Calculations on a (100) slab of Y₆Pt₂Al (Immm, #71) with r2SCAN meta-GGA yield an adsorption energy of whole CH4 in r2SCAN of -0.16 eV. With r2SCAN meta-GGA, we obtain for the (100) surface of DyFe2Al2B (P4/mmm) an adsorption energy of whole CH4 in r2SCAN of -0.26 eV. Calculations on a (100) slab of InAsS (P2₁/m, #11) with r2SCAN meta-GGA yield an adsorption energy of whole CH4 in r2SCAN of -0.05 eV. Calculations on a (100) slab of SrCu₄Sn₂ (I4/mcm, #140) with r2SCAN meta-GGA yield an adsorption energy of whole CH4 in r2SCAN of -0.20 eV. Calculations on a (100) slab of cubic zirconium monocarbide with r2SCAN meta-GGA yield an adsorption energy of whole CH4 in r2SCAN of -0.11 eV. Calculations on a (100) slab of CuGa₂AsS₂ (I4̄m2, #119) with r2SCAN meta-GGA yield an adsorption energy of whole CH4 in r2SCAN of -0.12 eV. Calculations on the (10-10) surface of Mg3Zn11 (P-6m2) with r2SCAN meta-GGA yield an adsorption energy of whole CH4 in r2SCAN of -0.09 eV. Calculations on a (110) slab of Heusler Cu₂HfAl with r2SCAN meta-GGA yield an adsorption energy of whole CH4 in r2SCAN of -0.28 eV. Calculations on a (210) slab of MgZnGe (Pnma, #62) with r2SCAN meta-GGA yield an adsorption energy of whole CH4 in r2SCAN of -0.07 eV. Calculations on the (111) surface of Rh (Fm-3m) with r2SCAN meta-GGA yield an adsorption energy of whole CH4 in r2SCAN of -0.08 eV. With r2SCAN meta-GGA, we obtain for the (110) surface of MgTiAu2 (Fm-3m) an adsorption energy of whole CH4 in r2SCAN of -0.22 eV. With r2SCAN meta-GGA, we obtain for a (110) slab of Cu₂InBS₄ (I4̄, #82) an adsorption energy of whole CH4 in r2SCAN of -0.16 eV. Calculations on a (111) slab of LaRu₂B₂ (Fddd, #70) with r2SCAN meta-GGA yield an adsorption energy of whole CH4 in r2SCAN of -0.20 eV. Calculations on a (111) slab of TiCo₇ (Fm3̄m, #225) with r2SCAN meta-GGA yield an adsorption energy of whole CH4 in r2SCAN of -0.20 eV. Calculations on the (100) surface of GaCr4Te8 (F-43m) with r2SCAN meta-GGA yield an adsorption energy of whole CH4 in r2SCAN of -0.06 eV. Calculations on a (010) slab of AgCd₂InS₄ (Cm, #8) with r2SCAN meta-GGA yield an adsorption energy of whole CH4 in r2SCAN of -0.15 eV.